crystal & space group & case & theory & remark & result \\
\hline
alpha-Li$_{2}$O & - & Ir substitutional on Li, 1 in 32 & vdW-DF-cx & - & cell spin magnetic moment 2 Bohr magnetons; maximum atom-resolved spin moment 1.306 Bohr magnetons \\
InAl$_{4}$P$_{2}$As$_{3}$ & I$\bar{4}$m2, #119 & Cd substitutional on In, 1 in 5 & MS0 & doubtful & cell spin magnetic moment 0.937 Bohr magnetons \\
SnSe & - & Sb substitutional on Sn in a sheet, 1 in 18 & DFT (r2SCAN) & doubtful & cell spin magnetic moment 1 Bohr magnetons; maximum atom-resolved spin moment 0.237 Bohr magnetons \\
H$_{2}$CuSeO$_{5}$ & P$\bar{1}$, #2 & neutral O vacancy (site 5 of 5), 36-atom cell & DFT (PBEsol) & doubtful & cell spin magnetic moment 4 Bohr magnetons \\
LiLuSTe & P3m1, #156 & I substitutional on Te, 1 in 9 & DFT (r2SCAN) & doubtful: the moment doesn't fit the electron count, so bands are partly filled on this k-mesh & cell spin magnetic moment 0.750 Bohr magnetons; maximum atom-resolved spin moment 0.035 Bohr magnetons \\
Sn7Si5 & Pm & Mn substituting for Si (site 4 of 5), 1 in 10 & DFT (r2SCAN) & doubtful: the moment doesn't fit the electron count, so bands are partly filled on this k-mesh & cell spin magnetic moment 3.667 Bohr magnetons; maximum atom-resolved spin moment 3.926 Bohr magnetons \\
Cs2SeF2Cl4 & I4/mmm & O substituting for Cl, 1 in 16 & DFT (r2SCAN) & - & cell spin magnetic moment 1 Bohr magnetons; maximum atom-resolved spin moment 0.301 Bohr magnetons \\
t-HfO$_{2}$ & - & vanadium substitutional on Hf, 25% V & PBEsol+U & - & cell spin magnetic moment 1 Bohr magnetons; maximum atom-resolved spin moment 0.777 Bohr magnetons \\
davemaoite (CaSiO$_{3}$) & Pm$\bar{3}$m, #221 & H substitutional on O, 1 in 24 & PBEsol+D3(BJ) & - & cell spin magnetic moment 0.959 Bohr magnetons; maximum atom-resolved spin moment 0.176 Bohr magnetons \\
Na$_{3}$AsSe$_{3}$ & R3c, #161 & Ge substitutional on As, 1 in 4 & DFT (PBEsol) & - & cell spin magnetic moment 0.998 Bohr magnetons; maximum atom-resolved spin moment 0.204 Bohr magnetons \\
Ga$_{4}$Al$_{4}$Se$_{7}$S & P3m1, #156 & neutral Al vacancy (site 2 of 4), 48-atom cell & DFT (LDA) & doubtful: the moment doesn't fit the electron count, so bands are partly filled on this k-mesh & cell spin magnetic moment 0.505 Bohr magnetons; maximum atom-resolved spin moment 0.066 Bohr magnetons \\
MnSb2Te4 & P-1 & Cu substituting for Mn (site 2 of 2), 1 in 4 & GAM & not the ground state & cell spin magnetic moment 14 Bohr magnetons; maximum atom-resolved spin moment 4.225 Bohr magnetons \\
reidite (ZrSiO$_{4}$) & I4$_{1}$/a, #88 & Br substitutional on O, 1 in 16 & DFT (PBEsol) & - & cell spin magnetic moment 1 Bohr magnetons; maximum atom-resolved spin moment 0.241 Bohr magnetons \\
In$_{3}$GaSe$_{4}$ & Cm, #8 & Pb substitutional on In (site 3 of 3), 1 in 12 & r2SCAN+D3(BJ) & doubtful & cell spin magnetic moment 0.111 Bohr magnetons; maximum atom-resolved spin moment 0.014 Bohr magnetons \\
rock-salt RbBr & Fm-3m & O substituting for Br, 1 in 16 & vdW-DF-cx & - & cell spin magnetic moment 1 Bohr magnetons; maximum atom-resolved spin moment 0.943 Bohr magnetons \\
Bi$_{6}$TeO$_{12}$ & R$\bar{3}$, #148 & Ge substitutional on Bi, 8.33% Ge & DFT (PBEsol) & - & cell spin magnetic moment 1 Bohr magnetons; maximum atom-resolved spin moment 0.140 Bohr magnetons \\
Mg$_{5}$SSe$_{4}$ & Immm, #71 & As substitutional on S, 1 in 7 & DFT (r2SCAN) & - & cell spin magnetic moment 1 Bohr magnetons; maximum atom-resolved spin moment 0.417 Bohr magnetons \\
TeI$_{4}$ & P$\bar{1}$, #2 & Se substitutional on I (1-fold site), 1 in 24 & DFT (LDA) & doubtful & cell spin magnetic moment 0.361 Bohr magnetons; maximum atom-resolved spin moment 0.065 Bohr magnetons \\
ordered chalcopyrite ZnSnP$_{2}$ & - & Mg substitutional on Sn, 1 in 10 & hybrid DFT (HSE06) & doubtful & cell spin magnetic moment 0.249 Bohr magnetons; maximum atom-resolved spin moment 0.011 Bohr magnetons \\
Lu2Si2O7 & C2/m & Cd substituting for Lu, 1 in 6 & r2SCAN+D3(BJ) & - & cell spin magnetic moment 1 Bohr magnetons; maximum atom-resolved spin moment 0.172 Bohr magnetons \\
Na3InCl6 & R-3 & neutral Cl vacancy, 30-atom cell & DFT (PBEsol) & - & cell spin magnetic moment 1 Bohr magnetons; maximum atom-resolved spin moment 0.338 Bohr magnetons \\
SiO$_{2}$ & P2$_{1}$/c, #14 & B substitutional on Si (site 3 of 4), 1 in 16 & r2SCAN+D3(BJ) & - & cell spin magnetic moment 1 Bohr magnetons; maximum atom-resolved spin moment 0.304 Bohr magnetons \\
Al$_{4}$TiO$_{8}$ & C2/m, #12 & Pb substitutional on Al (4-fold site), 1 in 12 & DFT (r2SCAN) & - & cell spin magnetic moment 1 Bohr magnetons; maximum atom-resolved spin moment 0.156 Bohr magnetons \\
AgNCO & P2$_{1}$/m, #11 & Re substitutional on Ag, 1 in 8 & rVV10 & - & cell spin magnetic moment 4 Bohr magnetons \\
ε-InSe & P-6m2 & Cu substituting for Se (site 1 of 2), 1 in 16 & DFT (r2SCAN) & doubtful: the moment doesn't fit the electron count, so bands are partly filled on this k-mesh & cell spin magnetic moment 0.778 Bohr magnetons; maximum atom-resolved spin moment 0.093 Bohr magnetons \\
α-GeTe & R3m, #160 & Fe substitutional on Ge, 12.5% Fe & r2SCAN+rVV10 & doubtful: the run may have ended in a false, metastable or unconverged electronic or spin state & cell spin magnetic moment 3.906 Bohr magnetons \\
RbAgSiF$_{6}$ & P312, #149 & neutral O at an interstitial site, 27-atom cell & TASK & - & cell spin magnetic moment 2 Bohr magnetons; maximum atom-resolved spin moment 0.968 Bohr magnetons \\
ZrVO4 & C2/m & F substituting for O (site 2 of 4), 12.5% F & DFT (PBEsol) & - & cell spin magnetic moment 3 Bohr magnetons; maximum atom-resolved spin moment 1.443 Bohr magnetons \\
K3MnH5 & I4/mcm & neutral point defect v_{H} (1-fold site), 36 atoms/cell & DFT (PBEsol) & not the ground state & cell spin magnetic moment 19 Bohr magnetons; maximum atom-resolved spin moment 3.422 Bohr magnetons \\
Ac$_{2}$GeI$_{2}$ & R$\bar{3}$m, #166 & As substitutional on Ge, 1 in 7 & PBE0 & - & cell spin magnetic moment 1 Bohr magnetons; maximum atom-resolved spin moment 0.035 Bohr magnetons \\
scheelite-type BaWO4 & I41/a & Ru substituting for W, 1 in 4 & vdW-DF2 & - & cell spin magnetic moment 2.001 Bohr magnetons; maximum atom-resolved spin moment 1.080 Bohr magnetons \\
Ba4Zr3O10 & I4/mmm & Cs substituting for Ba (9-fold site), 1 in 8 & DFT (LDA) & - & cell spin magnetic moment 1 Bohr magnetons; maximum atom-resolved spin moment 0.244 Bohr magnetons \\